formula  space group  case  theory  remark  migration barrier for 3D diffusion without ZPE correction [eV]  energy barrier to diffusion in 3D with zero-point vibrational energy from r2SCAN [eV]
purple plague  Fm-3m  Br<sub>i</sub> migration  RPBE on rescaled r²SCAN geometries  not checked against measurements; the lowest interstitial has a host atom off its site, which may take a high barrier to reach; in the undisturbed crystal it would dissolve less, bind to vacancies much more strongly and perhaps move faster; the barrier differs much at the rougher settings that chose the path; reaching this path from the most stable site may cost more  0.53  0.53
trimolybdenum silicide  Pm-3n  S<sub>i</sub> migration  PBEsol on rescaled r²SCAN geometries  not checked against measurements  0.30  0.28